DFT results

Formula & System & Theory & Remark & Areal density of O(film)–N(electrode) contacts [per nm²] & Minimum distance between O in the film and N in the electrode [Å] & Average O(film)–N(electrode) contact distance [Å] & Areal density of Hf(film)–N(electrode) contacts [per nm²] & Minimum distance between Hf in the film and N in the electrode [Å] & Average Hf(film)–N(electrode) contact distance [Å] \\
\hline
(111)-oriented polar orthorhombic Hf$_{0.5}$Zr$_{0.5}$O$_2$ (space group Pca2_1) between short-circuited nitrogen-terminated WN(0001) electrodes & 6 cation planes thick, ordered alloy, NiAs-type WN strained to fit the film, abrupt single-domain model, polarization counted from cubic fluorite, at the interface that the polarization points toward & r2SCAN+rVV10 & not checked against measurements; an electrode reconstructed & 4.4 & 1.37 & 1.37 & 6.6 & 2.23 & 2.48 \\